Simulation summary

O-precovered Ru(0001) (0.25 ML, hcp sites, 2×2), C atom (bonded to 3 H and C; one of 3 alike) of intact adsorbed NEt3, coverage = 0.99/nm2 / r2SCAN on r2SCAN+rVV10 geometries (remark: the hole is probably overscreened in this small cell) / final-state Bader charge of C, including the core-hole charge -1.11 e / screening electrons gained by the adsorbate with the core hole (Bader count, which overstates charge transfer) 0.35
NH<sub>2</sub>/NH-terminated a-Si<sub>3</sub>N<sub>4</sub> (4.3 NH<sub>2</sub> nm⁻², 4.3 NH nm⁻²), C atom (in C2F3O2; bonded to 3 F and C) of reacted CF3COOH (split into C2F3O2 (on Si) and H (on N)), coverage = 0.86/nm2 / r2SCAN on r2SCAN+rVV10 geometries (remark: one small patch, and a learned potential made the glass; the surface is metastable, as it has a lower form; other products may be lower) / C Bader charge (ground state) 1.89 e
(101)-oriented α-cristobalite SiO<sub>2</sub> with a single-silanol surface concentration of 4.9 × 10¹⁴ cm⁻², C atom (in C2H7OSi; bonded to 3 H and Si; one of 2 alike) of the adsorbed product of the step O-SiMe2(NMe2)* + H2O → O-SiMe2(OH)* + HNMe2 (earlier: SiMe2(NMe2)2 binds at O-H and loses NMe2 as HNMe2), coverage = 0.61/nm2 / r2SCAN on r2SCAN+rVV10 geometries (remark: the product may have lower forms) / C Bader charge (ground state) -0.77 e / final-state Bader charge of C, including the core-hole charge -1.40 e / screening electrons gained by the adsorbate with the core hole (Bader count, which overstates charge transfer) 0.08
gaseous triisopropoxyborane (B(OiPr)3), C atom (bonded to H, O and 2 C; one of 3 alike), isolated molecule / r2SCAN on r2SCAN+rVV10 geometries / C Bader charge (ground state) 0.52 e / final-state Bader charge of C, including the core-hole charge -0.60 e
clean (111) surface of copper, C atom (bonded to 2 N, and to Cu of the surface) of intact adsorbed 1,3-dimethylimidazol-2-ylidene, coverage = 1.14/nm2 / r2SCAN on r2SCAN+rVV10 geometries / C Bader charge (ground state) 0.81 e / final-state Bader charge of C, including the core-hole charge -0.14 e / screening electrons gained by the adsorbate with the core hole (Bader count, which overstates charge transfer) 0.84
hydroxylated alpha-phase Al<sub>2</sub>O<sub>3</sub> (0001) with 15.3 × 10¹⁴ bridging OH groups per cm², C atom (in C6H15O3Si; bonded to 2 H, O and C; one of 3 alike) of the adsorbed product of the step O-H* + Si(OEt)4 → O-Si(OEt)3* + EtOH, coverage = 0.73/nm2 / r2SCAN on r2SCAN+rVV10 geometries (remark: the product may have lower forms) / C Bader charge (ground state) 0.51 e / final-state Bader charge of C, including the core-hole charge -0.57 e / screening electrons gained by the adsorbate with the core hole (Bader count, which overstates charge transfer) 0.10 / CLS_max − CLS_min for C 1s over like atoms (initial state) 0.20 eV
clean m-HfO<sub>2</sub>(-111), C atom (bonded to 3 H and N; one of 4 alike) of intact adsorbed SiMe2(NMe2)2, coverage = 0.76/nm2 / r2SCAN on r2SCAN+rVV10 geometries (remark: at best metastable, as a reacted form is lower) / C Bader charge (ground state) 0.29 e / final-state Bader charge of C, including the core-hole charge -0.79 e / screening electrons gained by the adsorbate with the core hole (Bader count, which overstates charge transfer) 0.12 / CLS_max − CLS_min for C 1s over like atoms (initial state) 0.54 eV
O-covered Mo(110) (0.50 ML, threefold sites, 2×1), C atom (bonded to 2 H, N and C) of intact adsorbed BuNH2, coverage = 0.89/nm2 / r2SCAN on r2SCAN+rVV10 geometries / C Bader charge (ground state) 0.31 e / final-state Bader charge of C, including the core-hole charge -0.79 e / screening electrons gained by the adsorbate with the core hole (Bader count, which overstates charge transfer) 0.32
bare diamond(100), with symmetric dimers (2×1), surface C atom (bonded to 4 C; 0.7 Å below the surface's top heavy atom; one of 16 alike) / r2SCAN on r2SCAN+rVV10 geometries / C Bader charge (ground state) 0.04 e / final-state Bader charge of C, including the core-hole charge -0.99 e / CLS_max − CLS_min for C 1s over like atoms (initial state) 0.07 eV
clean NiSi(010) (Pnma setting, b the shortest axis), C atom (in CO; bonded to O, and to Ni of the surface) of reacted Mo(CO)6 (split into C5MoO5 (on Ni and Si) and CO (on Ni)), coverage = 0.89/nm2 / r2SCAN on r2SCAN+rVV10 geometries (remark: the thin slab distorts; the surface is metastable, as it has a lower form; other products may be lower) / C Bader charge (ground state) 0.97 e / final-state Bader charge of C, including the core-hole charge 0.34 e / screening electrons gained by the adsorbate with the core hole (Bader count, which overstates charge transfer) 1.08
bare TiN(100), C atom (bonded to O and Ru, and to Ti of the surface; one of 2 alike) of intact adsorbed tricarbonyl(2,3-dimethylbutadiene)ruthenium, coverage 0.86 per nm² / r2SCAN on r2SCAN+rVV10 geometries / C Bader charge (ground state) 0.56 e / final-state Bader charge of C, including the core-hole charge -0.14 e / screening electrons gained by the adsorbate with the core hole (Bader count, which overstates charge transfer) 1.02
H-covered Si(100)-p(2×1) with all dimers doubly occupied (one H per dimer Si), C atom (in C5H3F6O2; bonded to 3 F and C; one of 2 alike) of reacted hexafluoroacetylacetone (enol) (turned into C5H3F6O2 (with H from the slab, on Si)), coverage = 0.85/nm2 / r2SCAN on r2SCAN+rVV10 geometries (remark: other products may be lower) / C Bader charge (ground state) 1.86 e / final-state Bader charge of C, including the core-hole charge 0.84 e / screening electrons gained by the adsorbate with the core hole (Bader count, which overstates charge transfer) 0.08 / CLS_max − CLS_min for C 1s over like atoms (initial state) 0.20 eV
TiO<sub>2</sub>(001) (anatase, hydroxylated, terminal OH at 4.7 nm⁻²), C atom (in C2F3O2; bonded to 2 O and C) of the adsorbed product of the step OH* + CF3COOH → O2CCF3* + H2O, coverage = 0.78/nm2 / r2SCAN on r2SCAN+rVV10 geometries (remark: the real surface's full reconstruction is left out; the product may have lower forms; less sure, as electrons probably drifted into a level that the hole pulls down) / final-state Bader charge of C, including the core-hole charge 0.61 e / screening electrons gained by the adsorbate with the core hole (Bader count, which overstates charge transfer) 0.26
clean (110) surface of tungsten, C atom (bonded to H, 2 C and Ru; one of 3 alike) of intact adsorbed (2,4-dimethylpentadienyl)(ethylcyclopentadienyl)ruthenium, coverage = 0.88/nm2 / r2SCAN on r2SCAN+rVV10 geometries (remark: partly dissociated, with a bond stretched by over 18%) / C Bader charge (ground state) -0.08 e / final-state Bader charge of C, including the core-hole charge -1.24 e / screening electrons gained by the adsorbate with the core hole (Bader count, which overstates charge transfer) 0.87 / CLS_max − CLS_min for C 1s over like atoms (initial state) 0.27 eV
4H-SiC (space group P63mc), B on C's site next to interstitial H, 4H polytype, charge 0, on the C site with 4 Si at 1.89 Å / r2SCAN / Bader charge on a single C atom at 3.6 Å from the defect centre -2.72 e / Bader charge on a single Si atom at 4.9 Å from the defect centre 2.73 e
H/Si<sub>0.5</sub>Ge<sub>0.5</sub>(100)-(2×1) with two H per dimer, one on each atom, C atom (in CO; bonded to O, and to Si and Ge of the surface) of reacted CO (inserted into a surface Ge-Si bond), coverage = 0.82/nm2 / r2SCAN on r2SCAN+rVV10 geometries (remark: one random arrangement of the alloy; other products may be lower; less sure, as electrons probably drifted into a level that the hole pulls down) / final-state Bader charge of C, including the core-hole charge -0.40 e / screening electrons gained by the adsorbate with the core hole (Bader count, which overstates charge transfer) 0.89